Crystal	System	Theory	Remark	Result
pristine Al(111)	ordered monolayer of the thiol C12H23F3S (R-SH → RS* + ½ H2, R = 12,12,12-trifluorododecyl), 4.15 molecules per nm², 2 per cell	rev-vdW-DF2	this kind of calculation missed its lab check	ML thickness (top atom of uncoated substrate to top atom of film, leaving out H) 14.7 angstrom
an O vacancy with added 2 F near the interface of orthorhombic HfO2(100) on amorphous SiO2	0.7 Å into the orthorhombic HfO2 from interface 1	HSE	one site in one model; not checked against measurements	binding energy (positive if bound) relative to 2 separate atoms of interstitial F 4.6 Å into the orthorhombic HfO2 (Fermi level at the CBM of orthorhombic HfO2) 1.32 eV
unsupported (100) nanosheet comprising 6 cationic layers of orthorhombic Pca21-ZrO2	polar axis c, 1×2 cell, bare, doped with 1 Sn for Zr per 51 Å² cell, dopants in the second cation layer	r2SCAN on r2SCAN+rVV10 geometries	not checked against measurements	solution energy (taking up rutile SnO2 and giving off monoclinic ZrO2) 0.205 eV per Sn; ΔE_vac(doped) − ΔE_vac(undoped) with ΔE_vac taken as dopant-side face minus far face 0.19 eV
crystalline AlP (F-43m) containing 6.25 Te_P impurities per hundred P sites (1.5×10²¹ cm⁻³)	periodic array of neutral dopants, at the undoped r2SCAN lattice, no spin-orbit coupling	r²SCAN	not checked against measurements	Ω_cell × rms electron–dopant matrix element M_kk′ for k and k′ 1.15 Å⁻¹ apart at 0.00 eV from the band edge 90 eV Å³
clean TiC(100) with adsorbed HBr	coverage 0.82 per nm², intact	RPBE	the same calculation in r2SCAN+rVV10 missed its lab check; at best metastable, as a reacted form is lower in r2SCAN+rVV10	adsorption energy E_ads (negative = exothermic) -0.11 eV
clean bixbyite-type Y2O3(111)	etch step CH3F(g) → CH3 (on 1 O) + F (on 3 Y) (CH3F breaking its C-F bond), 1.94 nm² cell	r2SCAN+rVV10	-	slab valence band maximum (VBM) including surface states, relative to vacuum, before reaction -5.72 eV; energy of the lowest unoccupied state of the initial slab, referenced to vacuum -2.22 eV; Δμ_z per cell (TS − initial surface, z pointing out of the surface) 0.35 e Å
Si-doped Zn2SnO4 (P4122), 6.25% Si_Zn, 1.5×10²¹ cm⁻³	periodic array of neutral dopants, site beside 4 O, at the undoped r2SCAN lattice, site symmetry 2, no spin-orbit coupling	LAK on r2SCAN geometries	not checked against measurements; another form is close in energy, and other methods may prefer it	dopant-induced energy shift of the lowest-lying state split from the valence-band edge -0.527 eV; Bloch spectral weight of the lowest level of the split VBM 11 %; valence band edge shift due to doping (second split component from the bottom) 0.025 eV; spectral weight of the second-lowest VBM-derived level 66 %
CoCp2 adsorbed on amorphous Al2O3 with 7.2 F per nm²	coverage 0.90 per nm², intact	r2SCAN+rVV10	one small patch, and a learned potential made the glass; the surface is metastable, as it has a lower form	Bader net charge on the adsorbed molecule or its fragments 0.09 e; adsorption-induced change in vacuum level, ΔE_vac -1.42 eV; size of the Hirshfeld-partitioned spin moment on the adsorbed species 0.94 Bohr magnetons